optB88-vdW//rev-vdW-DF2 predicts that the splitting of surface-bound HI into hydrogen and iodine adatoms on the (110) face of molybdenum already carrying 3.6 PF3 per square nanometer (1.12 nm² cell) (remark: the same calculation in rev-vdW-DF2 missed its lab check on clean surfaces' barriers; any barrier to entering the layer is left out; the saddle is mainly another motion than the bond's breaking) has an energy of the transition state relative to the gas-phase reactant of -1.01 eV.